DFT results

Calculations on O$_3$ on the clean (11-20) surface of 4H-polytype SiC (coverage 0.93 × 10¹⁴ cm⁻², molecular state) with ωB97M-V//r²SCAN+rVV10 (remark: the same calculation in r2SCAN+rVV10 missed its lab check; at best metastable, as a reacted form is lower in r2SCAN+rVV10) yield an adsorption energy, defined as E(adsorbate/surface) − E(surface) − E(free adsorbate) of -4.71 eV.
With rev-vdW-DF2, we obtain for Co(acac)3 adsorbed on Co/Si-terminated CoSi2(110) (acac: acetylacetonate) (remark: this method missed its lab check) an energy of adsorption (negative = exothermic) of -1.95 eV and a ΔE$_f$ [Co(s), CH$_4$(g), H$_2$O(g), H$_2$(g) reference] of 14.02 eV.
With r²SCAN+rVV10//rev-vdW-DF2, we obtain for AlH3(N(CH3)3) adsorbed on Al-terminated Al3Ta(110) precovered with 17.9 Ta per nm² (surface cell area 1.4 nm²) (remark: the same calculation in rev-vdW-DF2 missed its lab check on clean surfaces; a bond is so stretched that an adsorbate may be little more than its pieces; an adsorbed state may be short-lived; it may split as it lands) an energy of adsorption (negative = exothermic) of -4.70 eV and a shift in adsorption energy vs. the clean surface (positive if weaker) of -2.87 eV.
Calculations on adsorbed MoI$_3$ on the Si-terminated (110) surface of Mo$_3$Si at a preadsorbed Si coverage of 17.7 atoms nm⁻² (surface cell area 1.35 nm²) with RPBE//rev-vdW-DF2 (remark: the same calculation in rev-vdW-DF2 missed its lab check on clean surfaces; the surface itself rearranges; the search may have missed a lower arrangement of the layer) yield an energy of adsorption (negative = exothermic) of -3.19 eV and a shift in adsorption energy vs. the clean surface (positive if weaker) of 0.12 eV.
With RPBE//rev-vdW-DF2, we obtain for SiCl$_4$ adsorbed on Si-terminated PtSi(011) (axes b < a < c) carrying 5.7 preadsorbed Cl per nm² (surface cell area 1.58 nm²) (remark: the same calculation in rev-vdW-DF2 missed its lab check on clean surfaces; the surface itself rearranges) an energy of adsorption (negative = exothermic) of 0.17 eV and a shift in adsorption energy vs. the clean surface (positive if weaker) of -0.08 eV.
Calculations on ClF3 adsorbed on GaN(0001), with NH2 on three in four of the top Ga atoms and NH3 on the rest (coverage 0.95 per nm², intact) with HSE06-D3//r²SCAN+rVV10 (remark: not checked against measurements; the slab has an unscreened polarization field; at best metastable, as a reacted form is lower in r2SCAN+rVV10) yield an adsorption energy, defined as E(adsorbate/surface) − E(surface) − E(free adsorbate) of -0.65 eV.
With RPBE//rev-vdW-DF2, we obtain for Si$_3$H$_8$ on δ-Ni$_2$Si(100) in the b < a < c setting, Ni-terminated, precovered with Cl (5.7 nm⁻²) (surface cell area 1.05 nm²) (remark: the same calculation in rev-vdW-DF2 missed its lab check on clean surfaces; an adsorbed state may be short-lived; it may split as it lands) an energy of adsorption (negative = exothermic) of -0.41 eV.
With RPBE//rev-vdW-DF2, we obtain for AlH2(CH3) adsorbed on Al/Cu-terminated η2-CuAl(001) (axes b < c < a) (remark: the same calculation in rev-vdW-DF2 missed its lab check) an energy of adsorption (negative = exothermic) of -1.72 eV and an energy of formation from Al(s), CH$_4$(g) and H$_2$(g) of -0.18 eV.
With HSE06-D3//r²SCAN+rVV10, we obtain for GeH$_4$ adsorption on fluorinated bixbyite Y$_2$O$_3$(111), bridging F coverage 3.1 nm⁻² (coverage 0.52 × 10¹⁴ cm⁻², molecular state) (remark: not checked against measurements) an adsorption energy, defined as E(adsorbate/surface) − E(surface) − E(free adsorbate) of -0.57 eV.
With ωB97M-V//r²SCAN+rVV10, we obtain for MoO$_2$Cl$_2$-adsorbed slab of hydroxylated tetragonal SrTiO$_3$(001), SrO-ended, with 3.3/nm² OH bridging pairs of Sr and 3.3/nm² lattice OH (coverage 0.83 × 10¹⁴ cm⁻², molecular state) (remark: not checked against measurements; the real surface's reconstruction is left out; the surface is metastable, as it has a lower form; at best metastable, as a reacted form is lower in r2SCAN+rVV10) an adsorption energy, defined as E(adsorbate/surface) − E(surface) − E(free adsorbate) of -3.36 eV.
With rev-vdW-DF2, we obtain for atomic I adsorbed on Ru(0001) precovered with 4.9 I per nm² (1.02 nm² cell) (remark: this method missed its lab check on clean surfaces) an energy of adsorption (negative = exothermic) of -2.66 eV and a shift in adsorption energy vs. the clean surface (positive if weaker) of 1.04 eV.
Calculations on SiFI₃* on Si-terminated Mo₅Si₃(110) with rev-vdW-DF2 (remark: this method missed its lab check) yield an energy of adsorption (negative = exothermic) of -0.81 eV and a ΔE$_{form}$ (ref. HF(g), SiH$_4$(g), HI(g), H$_2$(g)) of -3.97 eV.
With optB88-vdW//rev-vdW-DF2, we obtain for (CH$_3$)$_3$CNH$_2$ on CO-precovered Rh(111) (7.9 CO/nm²) (surface cell area 1.01 nm²) (remark: the same calculation in rev-vdW-DF2 missed its lab check on clean surfaces) an energy of adsorption (negative = exothermic) of -1.86 eV and a shift in adsorption energy vs. the clean surface (positive if weaker) of -0.35 eV.
With r²SCAN+rVV10//rev-vdW-DF2, we obtain for MoOF$_4$ on C$_2$H$_5$-precovered Mo(110) (3.6 C$_2$H$_5$/nm²) (surface cell area 1.12 nm²) (remark: the same calculation in rev-vdW-DF2 missed its lab check on clean surfaces; the layer rearranges into a higher form than its reference, and a lower one may exist; it may split as it lands) an energy of adsorption (negative = exothermic) of -4.26 eV and a shift in adsorption energy vs. the clean surface (positive if weaker) of -0.06 eV.
With RPBE//rev-vdW-DF2, we obtain for Ir(MeCp)(chd) adsorbed on Ir(211) precovered with 5.5 H per nm² (1.82 nm² cell, chd: 1,3-cyclohexadiene) (remark: the same calculation in rev-vdW-DF2 missed its lab check on clean surfaces; an adsorbate's ring lies on the surface, and has nearly left its metal) an energy of adsorption (negative = exothermic) of -0.41 eV.
With RPBE//rev-vdW-DF2, we obtain for CH$_3$ adsorbed on Al/Ir-terminated IrAl(110) precovered with 7.8 CH$_3$ per nm² (surface cell area 1.02 nm²) (remark: the same calculation in rev-vdW-DF2 missed its lab check on clean surfaces) an energy of adsorption (negative = exothermic) of -0.03 eV and a shift in adsorption energy vs. the clean surface (positive if weaker) of 1.54 eV.
Calculations on clean AlN(101̄0) with adsorbed Mo(CO)₆ (undissociated, 1.08 molecules/nm²) with rev-vdW-DF2//r²SCAN+rVV10 (remark: not checked against measurements; a bond of the surface opens) yield an adsorption energy, defined as E(adsorbate/surface) − E(surface) − E(free adsorbate) of -3.44 eV.
With ωB97M-V//r²SCAN+rVV10, we obtain for SiH$_3$(NiPr$_2$) adsorbed on the hydroxylated (0001) surface of wurtzite ZnO with 5.6 bridging OH per nm² (coverage 0.92 × 10¹⁴ cm⁻², molecular state) (remark: not checked against measurements; the slab has an unscreened polarization field; at best metastable, as a reacted form is lower in r2SCAN+rVV10; a bond of the surface opens) an adsorption energy, defined as E(adsorbate/surface) − E(surface) − E(free adsorbate) of -1.25 eV.
Calculations on Ni(acac)2 adsorbed on Al-terminated NiAl(100) (acac: acetylacetonate) with RPBE//rev-vdW-DF2 (remark: the same calculation in rev-vdW-DF2 missed its lab check) yield an energy of adsorption (negative = exothermic) of -3.77 eV and a ΔE$_f$ [Ni(s), CH$_4$(g), H$_2$O(g), H$_2$(g) reference] of 9.09 eV.
Calculations on the Mo(CO)₆ adsorbate on a tetragonal MoSi₂(112) slab with Si termination and a pre-existing H adlayer of 4.8 atoms nm⁻² (A = 1.65 nm²) with r²SCAN+rVV10//rev-vdW-DF2 (remark: the same calculation in rev-vdW-DF2 missed its lab check on clean surfaces) yield an energy of adsorption (negative = exothermic) of -0.52 eV.
With rev-vdW-DF2//r²SCAN+rVV10, we obtain for Pt(MeCp)Me3 adsorbed on bare β-Si3N4(0001) (coverage 0.67 per nm², intact) (remark: not checked against measurements; partly dissociated, with a bond stretched by over 18%; the surface is metastable, as it has a lower form; at best metastable, as a reacted form is lower in r2SCAN+rVV10) an adsorption energy, defined as E(adsorbate/surface) − E(surface) − E(free adsorbate) of -2.07 eV.
With optB88-vdW//rev-vdW-DF2, we obtain for SiH$_4$ on Si-terminated NbSi$_2$(10-12) with 7.8 preadsorbed CH$_3$O per nm² (surface cell area 1.53 nm²) (remark: the same calculation in rev-vdW-DF2 missed its lab check on clean surfaces; the surface itself rearranges; an adsorbed state may be short-lived; it may split as it lands) an energy of adsorption (negative = exothermic) of -0.26 eV.
With rev-vdW-DF2//r²SCAN+rVV10, we obtain for Pt(MeCp)Me3 adsorbed on amorphous HfO2 with 6.7 F per nm² (coverage 0.84 per nm², intact) (remark: not checked against measurements; one small patch, and a learned potential made the glass; the surface is metastable, as it has a lower form) an adsorption energy, defined as E(adsorbate/surface) − E(surface) − E(free adsorbate) of -0.93 eV.
Calculations on Al(N(CH3)2)3 adsorbed on Al-terminated RuAl(100) precovered with 3.1 N(CH3)2 per nm² (1.61 nm² cell) with rev-vdW-DF2 (remark: this method missed its lab check on clean surfaces; the layer rearranges into a higher form than its reference, and a lower one may exist; the search may have missed a lower arrangement of the layer) yield an energy of adsorption (negative = exothermic) of -2.30 eV and a shift in adsorption energy vs. the clean surface (positive if weaker) of 0.65 eV.